compound, case, theory, result
a 2-atom Sn cluster on monolayer 1T-PtSe2, lowest heaped or upright form, r2SCAN+rVV10, "smallest Sn-Sn separation within the cluster 2.77 Å; shortest distance to a surface Se atom 2.85 Å; sum of the Bader charges of the cluster atoms 0.53 e; m_s of the cluster (Hirshfeld, net) 1.7 μB; adhesion energy relative to the free cluster frozen in its supported geometry (positive = bound) 0.91 eV"
a 2-atom Sn cluster on bare NiAl(110), lowest flat-lying form, r2SCAN+rVV10, "smallest Sn-Sn separation within the cluster 3.40 Å; shortest distance to a surface Ni atom 2.64 Å; sum of the Bader charges of the cluster atoms 0.23 e; m_s of the cluster (Hirshfeld, net) 0.0 μB; adhesion energy relative to the free cluster frozen in its supported geometry (positive = bound) 6.29 eV"